r²SCAN predicts that HfTaCr4 (space group F-43m) has an average volume per atom of 14.1 Å^3/atom. r2SCAN+rVV10 predicts that Rb4(O2)Br3 (space group C2/c) has an average volume per atom of 33.4 Å^3/atom.